amorphous indium gallium zinc oxide with an atomic ratio of In:Ga:Zn = 1:3:2, O atom (bonded to 1 In, 2 Ga and 1 Zn; 2.80 Å from the defect) at an O vacancy holding two H (charge +2; as one H on metal and a hydroxyl; the missing O was bonded to 1 Ga and 3 Zn; nearest metals Ga at 1.7 Å, Zn at 2.1 Å, Zn at 2.2 Å, Zn at 2.7 Å and Ga at 3.0 Å) by r2SCAN (remark: not checked against measurements; a learned potential made the glass; includes a lasting rearrangement of the glass; without the cell's charged background, about 0.2 eV higher per unit of positive charge; with the core hole its sign may differ) => initial-state O 1s binding-energy shift (relative to its element's mean in the defect-free film) 0.00 eV, initial-state O 1s binding-energy shift (relative to the same atom without the defect) -0.11 eV
MoO2Br2(ads) → MoOBr2(ads) + O(ads) on the Mo(321) surface by rev-vdW-DF2 (remark: this method puts whole depositions too far uphill; a pose with a barely broken bond is lower) => reaction energy (each species adsorbed separately) -0.25 eV
NH2/OH/NH-terminated amorphous Si2N2O (1.7, 3.4 and 3.4 groups/nm², respectively), reaction O-H* + HfCl4 → O-HfCl3* + HCl, cell footprint 1.18 nm², gas pressure set to 10 Pa by transition-state theory on HSE06-D3(BJ)//r²SCAN+rVV10 (remark: not checked against measurements; its edge-sharing tetrahedra may be unusually reactive; one patch of a glass that a learned potential made; the adsorbed by-product has given its proton to another atom; the slab has a lower form) => Arrhenius activation energy of desorption of the gaseous product (250 °C) 0.59 eV, log10 of the rate constant of desorption of the gaseous product in s⁻¹ (250 °C) 10.5
the gas-phase dissociation SiMe3(OAc)⁻ → SiMe3⁻ + OAc by ωB97M-V//ωB97X-D3(BJ) (remark: not checked against measurements; the ion is at best metastable) => dissociation energy at 0 K 3.54 eV
regular-density glassy SiO2 (structure created by bond switching), reaction Si-O + H2O → Si-OH + H-O of one molecule with one Si-O bond, arithmetic mean across 3 typical bonds by r²SCAN on r²SCAN+rVV10 geometries (remark: barely checked against measurements; the glass is a bond-switching model; probably about 0.2 eV too low, to judge by coupled cluster on molecules; at some sites the attacked bond doesn't fully break; at some sites a higher saddle may lie on the way) => transition-state energy (relative to the free gas and the empty glass) 1.75 eV, activation barrier (from the molecule's lowest state beside the bond) 2.01 eV
gaseous Co(OSi(OH)3)Cp by ωB97M-V//ωB97X-D3(BJ) => energy of the doublet relative to the quartet 31.3 kJ/mol
freestanding 5-cation-layer (010) slab cleaved from bulk C2/m β-Ga2O3, bare slab, Miller indices for a 12.2 × 3.0 × 5.8 Å cell by r²SCAN+rVV10 (remark: not checked against measurements; it may have no barrier to the lower form; only metastable) => mean bond length of O bound to 2 cations (at the face with the higher vacuum level) 1.78 Å, mean Bader charge of O bound to 2 cations (at the face with the higher vacuum level) -1.22 e, mean bond length of O bound to 3 cations (at the face with the higher vacuum level) 1.92 Å, mean Bader charge of O bound to 3 cations (at the face with the higher vacuum level) -1.28 e
oxygen interstitial (O_i) in amorphous In-Zn oxide with In:Zn = 2:1, at a site where it rests at charge 0 as a peroxide ion, with O bonded to In at 2.21 Å, In at 2.27 Å, In at 2.27 Å, and O bonded to In at 2.09 Å, In at 2.36 Å, In at 2.64 Å, Fermi level at the conduction band minimum, against ½O2 by DD-PBE0 (remark: a learned potential made the glass; not checked against measurements, and a related check on crystals missed; one site in one model) => formation energy (charge 0) 0.96 eV, formation energy (charge -2) -1.08 eV